Simulation summary

compound, system, functional, remark, result
"TiN(111) ending in a complete oxygen layer at the would-be nitrogen sites, with every third O atom bonded to H", "reaction Ru(cymene)(chd) → Ru(cymene)* + chd (with further changes of bonds; Ru(cymene)(chd) = (1,3-cyclohexadiene)(p-cymene)ruthenium), 0.93 nm² supercell", optB88-vdW//r²SCAN+rVV10, not checked against measurements, "ΔE_rxn (separated reactants → separated products, surface annealed) 0.30 eV"
bare Ru(0001) slab, "reaction Ru(tmm)(CO)3 → Ru(tmm)(CO)2* + CO* (Ru(tmm)(CO)3 = tricarbonyl(trimethylenemethane)ruthenium) at a full inhibitor layer of butylsilane (bound by SiH3(nBu) → SiC4H10* + H2; 6.3 per nm²), A = 1.57 nm², P = 10 Pa", transition-state theory on r²SCAN+rVV10, "not checked against measurements; from a constrained structure, not a true saddle; other bonds change too; the inhibitors move aside, over an unknown barrier; the reference layer relaxed to a lower form; with estimated vibrations", "Arrhenius activation energy of the reaction from the adsorbed state at 250 °C 6.84 eV; log10 of the forward prefactor in s⁻¹ at 250 °C, with the adsorbed state as the initial state 12.5; base-10 logarithm of the unimolecular rate constant from the adsorbed state in s⁻¹ at 250 °C -53.5; log10 γ (γ = reaction probability per collision) at 250 °C -68.4"
GaN(0001) with three OH and one H₂O per four surface Ga atoms, "reaction MoCl5 → MoCl5* (in which the surface's O-H bond parts), A = 1.05 nm², P = 10 Pa", transition-state theory on optB88-vdW//r²SCAN+rVV10, "r2SCAN+rVV10 missed its lab check on sticking probabilities; a lower, reacted state exists; from a constrained structure, not a true saddle; includes a surface proton's move; the polar slab has an unscreened field; the product can fall back, so it assumes a further step that takes 1 s; the slab has a lower form; with estimated vibrations", "log10 of the net turnover frequency in s⁻¹ at 150 °C, neglecting competing reactions -4.9; log10 of the net turnover frequency in s⁻¹ at 250 °C, neglecting competing reactions -4.0; log10 of the net turnover frequency in s⁻¹ at 350 °C, neglecting competing reactions -4.5; log10 of the net turnover frequency in s⁻¹ at 450 °C, neglecting competing reactions -6.1"
amorphous InGaZnO4 with 6.9 OH per nm², "reaction HfCl4 → HfCl3* + Cl* at a full inhibitor layer of butanethiol (bound by BuSH + OH* → C4H9S* + H2O; 5.2 per nm²), 1.16 nm² cell", HSE06-D3(BJ)//r²SCAN+rVV10, "not checked against measurements; a surface atom is drawn up, over an unknown barrier; one patch of a glass that a learned potential made; the slab has a lower form; the top may be a constrained point on the way into the layer", "energy of the transition state with respect to the separated reactants 0.25 eV; E_TS(inhibited) − E_TS(uninhibited), each at its best site 2.11 eV"